Simulation summary

formula	space group	method	remark	result
ordered Ta0.5Nb0.5As0.5Sb0.5	Pmm2	DFT (r2SCAN)	-	density 10.09 g/cm³; mean distance to the nearest neighbour 2.680 Å; lattice constant a 3.564 Å; lattice constant b 3.573 Å; lattice constant c 12.16 Å; mean distance from the Sb site to its 6 nearest neighbours 2.770 Å
KCe2FeO6	R-3	DFT-PBEsol	doubtful	density 5.147 g/cm³; mean distance to the nearest neighbour 2.118 Å; lattice constant a 6.024 Å; lattice constant c 14.51 Å
TiVSeTe3	P3m1	r2SCAN+rVV10	-	density 6.062 g/cm³; mean distance to the nearest neighbour 2.682 Å; lattice constant a 3.625 Å; lattice constant c 13.49 Å; mean distance from the V site to its 6 nearest neighbours 2.642 Å
HfNiCu	I4mm	DFT (r2SCAN)	-	density 11.59 g/cm³; mean distance to the nearest neighbour 2.635 Å; lattice constant a 3.261 Å; lattice constant c 8.104 Å; mean distance from the Hf site to its 10 nearest neighbours 2.682 Å
Pb2AsI	R3m	DFT (r2SCAN)	-	density 7.546 g/cm³; mean distance to the nearest neighbour 3.070 Å; lattice constant a 4.376 Å; lattice constant c 24.53 Å; mean distance from the Pb site to its 3 nearest neighbours 2.985 Å
ordered Sc2Hf0.5Ti0.5In3	I4/mmm	DFT (r2SCAN)	-	density 7.024 g/cm³; mean distance to the nearest neighbour 3.105 Å; lattice constant a 4.431 Å; lattice constant c 26.38 Å; mean distance from Hf to its 12 nearest neighbours 3.098 Å; mean distance from Ti to its 12 nearest neighbours 3.098 Å
ordered Ba0.25Ca0.75O	Pm-3m	DFT (r2SCAN)	-	density 4.136 g/cm³; mean distance to the nearest neighbour 2.527 Å; lattice constant a 5.054 Å; mean distance from Ba to its 6 nearest neighbours 2.527 Å; mean distance from Ca to its 6 nearest neighbours 2.527 Å
ordered LiSr0.5Ca0.5Bi	P-3m1	hybrid DFT (HSE06)	-	density 5.607 g/cm³; mean distance to the nearest neighbour 3.005 Å; lattice constant a 4.851 Å; lattice constant c 8.133 Å; mean distance from the Bi site to its 3 nearest neighbours 2.818 Å
ordered Rb0.5K0.5Sr0.75Ca0.25Bi	Fmm2	DFT (r2SCAN)	-	density 4.176 g/cm³; mean distance to the nearest neighbour 3.416 Å; lattice constant a 11.33 Å; lattice constant b 11.33 Å; lattice constant c 17.20 Å; mean distance from the Bi site to its first shell of neighbours 3.503 Å
Sr2ZnIn3	Cm	DFT (r2SCAN)	-	density 5.755 g/cm³; mean distance to the nearest neighbour 3.028 Å; lattice constant a 11.69 Å; lattice constant b 4.947 Å; lattice constant c 8.070 Å; β of the conventional cell 133.6 °
ordered NaMg0.5Zn0.5Sb0.5As0.5	Pmm2	hybrid DFT (HSE06)	-	density 3.799 g/cm³; mean distance to the nearest neighbour 2.805 Å; mean distance from As to its 8 nearest neighbours 2.824 Å; mean distance from Sb to its 8 nearest neighbours 2.915 Å
CdAlB4	Immm	DFT (r2SCAN)	-	density 5.140 g/cm³; mean distance to the nearest neighbour 2.023 Å; lattice constant a 3.095 Å; lattice constant b 5.387 Å; lattice constant c 7.079 Å; mean distance from the Cd site to its 12 nearest neighbours 2.527 Å
TaRhCoMn	I-4m2	DFT-PBEsol	-	density 12.67 g/cm³; mean distance to the nearest neighbour 2.635 Å; lattice constant a 3.755 Å; lattice constant c 7.394 Å; mean distance from the Co site to its 12 nearest neighbours 2.641 Å
Au2As	Immm	DFT-PBEsol	-	density 13.46 g/cm³; mean distance to the nearest neighbour 2.674 Å; lattice constant a 3.762 Å; lattice constant b 4.484 Å; lattice constant c 6.858 Å; mean distance from the Au site to its 9 nearest neighbours 2.844 Å
RbCaIrH6	F-43m	DFT (r2SCAN)	-	density 4.651 g/cm³; mean distance to the nearest neighbour 1.913 Å; lattice constant a 7.733 Å; mean distance from the Rb site to its 12 nearest neighbours 2.746 Å
LaAlTa2O8	Imm2	DFT (r2SCAN)	-	density 6.897 g/cm³; mean distance to the nearest neighbour 1.910 Å; lattice constant a 6.376 Å; lattice constant b 7.012 Å; lattice constant c 7.063 Å; mean distance from the La site to its 6 nearest neighbours 2.405 Å
Al2AuZn3	R-3m	DFT (r2SCAN)	-	density 7.753 g/cm³; mean distance to the nearest neighbour 2.702 Å; lattice constant a 5.104 Å; lattice constant c 12.73 Å; mean distance from the Al site to its 16 nearest neighbours 3.045 Å
Ba2LaTaS6	R-3	DFT (r2SCAN)	-	density 4.804 g/cm³; mean distance to the nearest neighbour 2.627 Å; lattice constant a 7.396 Å; lattice constant c 17.23 Å; mean distance from the S site to its first shell of neighbours 2.445 Å
B3As2N	P3m1	DFT-PBEsol	-	density 4.886 g/cm³; mean distance to the nearest neighbour 1.826 Å; lattice constant a 3.163 Å; lattice constant c 7.700 Å; mean distance from the N site to its 4 nearest neighbours 1.808 Å
LaIrPt	P-6m2	DFT (r2SCAN)	-	density 12.92 g/cm³; mean distance to the nearest neighbour 2.764 Å; lattice constant a 4.369 Å; lattice constant c 4.092 Å; mean distance from the Pt site to its 3 nearest neighbours 2.523 Å
K2TiBr4Cl2	I4/mmm	DFT (r2SCAN)	-	density 3.198 g/cm³; mean distance to the nearest neighbour 2.694 Å; lattice constant a 7.380 Å; lattice constant c 9.849 Å; mean distance from the K site to its 12 nearest neighbours 3.623 Å
Sc3GaO6	P-3m1	hybrid DFT (HSE06)	-	density 4.205 g/cm³; mean distance to the nearest neighbour 2.050 Å; lattice constant a 3.348 Å; lattice constant c 12.23 Å; mean distance from the Ga site to its 6 nearest neighbours 2.133 Å
NiCr	Pmma	DFT-PBEsol	-	density 8.628 g/cm³; mean distance to the nearest neighbour 2.417 Å; lattice constant a 3.990 Å; lattice constant b 2.417 Å; lattice constant c 4.417 Å; mean distance from the Cr site to its 7 nearest neighbours 2.448 Å
AuCu3Li4	P4/mmm	DFT (r2SCAN)	-	density 6.545 g/cm³; mean distance to the nearest neighbour 2.608 Å; lattice constant a 3.688 Å; mean distance from the Li site to its 12 nearest neighbours 2.652 Å
BaAgO2	P4/mmm	DFT-PBEsol	-	density 7.070 g/cm³; mean distance to the nearest neighbour 2.285 Å; lattice constant a 4.234 Å; lattice constant c 3.632 Å; mean distance from the Ba site to its 6 nearest neighbours 2.789 Å
Pt3Ni2In	P4/mmm	DFT-PBEsol	-	density 15.92 g/cm³; mean distance to the nearest neighbour 2.621 Å; lattice constant a 2.879 Å; lattice constant c 10.29 Å; mean distance from the In site to its 12 nearest neighbours 2.843 Å
WCo8	I4/mmm	DFT-PBEsol	-	density 11.23 g/cm³; mean distance to the nearest neighbour 2.426 Å; lattice constant a 7.445 Å; lattice constant c 3.497 Å; mean distance from the W site to its 12 nearest neighbours 2.511 Å
Ga5P2As2Sb	Imm2	DFT (r2SCAN)	-	density 4.964 g/cm³; mean distance to the nearest neighbour 2.439 Å; lattice constant a 4.014 Å; lattice constant b 4.014 Å; mean distance from the Ga site to its 4 nearest neighbours 2.458 Å
Ca3Zn3BiSb2H3	R3	DFT (r2SCAN)	-	density 5.345 g/cm³; mean distance to the nearest neighbour 2.120 Å; lattice constant a 7.554 Å; lattice constant c 14.56 Å; mean distance from Sb to its 3 nearest neighbours 2.617 Å; mean distance from Bi to its 3 nearest neighbours 2.694 Å
ordered SnS0.25Te0.75	C2/m	DFT (r2SCAN)	-	density 6.118 g/cm³; mean distance to the nearest neighbour 3.044 Å; lattice constant a 14.62 Å; lattice constant b 4.414 Å; lattice constant c 7.590 Å; β of the conventional cell 99.65 °
Ba2AgMg	Amm2	DFT-PBEsol	-	density 4.455 g/cm³; mean distance to the nearest neighbour 3.192 Å; lattice constant a 4.894 Å; lattice constant b 4.896 Å; lattice constant c 12.66 Å; mean distance from the Ba site to its 7 nearest neighbours 3.622 Å
SnIn2GeN4	I-42m	DFT (r2SCAN)	-	density 6.562 g/cm³; mean distance to the nearest neighbour 2.019 Å; lattice constant a 5.098 Å; lattice constant c 9.291 Å; mean distance from the Sn site to its 4 nearest neighbours 2.369 Å